DFT results

crystal; case; method; remark; core-level W 4f7/2 binding energy (from the Fermi level, calibrated to one measured line) [eV]; core-level W 4f7/2 binding-energy shift (relative to the substrate's own line) [eV]; initial-state part of the W 4f7/2 shift (relative to the substrate's own line) [eV]; final-state (screening) part of the W 4f7/2 shift (relative to the substrate's own line) [eV]
bare W(110); "surface W atom (bonded to 10 W, and to O of the adsorbate; 0.1 Å above the adsorbate-free surface's top heavy atom; one of 3 alike) beside intact adsorbed EtCOOH, coverage 0.88 per nm²"; r²SCAN ΔSCF on r²SCAN+rVV10 geometries; its lab check passed, but had no case like this; 31.38; -0.01; 0.16; -0.17